First-principles data

## Hf2OsIr2Pt3 in C2/m, (001) surface
r²SCAN results
surface energy γ: 2.03 J/m^2

## TaTc in Pm-3m
GGA-PBE results
heat of formation: -0.49 eV per atom

## Ba3Mg6Bi5Sb in P3m1
HSE results
total magnetic moment per atom: 0.00 Bohr magnetons per atom

## LiPt2 in P63/mmc
GGA-PBE results
heat of formation: -0.38 eV per atom